Q: What does r2SCAN meta-GGA give for tetragonal PtTa in P4/nmm?
A: The formation energy is -0.7 eV/atom.

Q: What does vdW-DF-cx give for Sc2TaBC in C2 (remark: doubtful: it includes the strain energy of another functional's geometry)?
A: The formation energy is -0.4 eV/atom.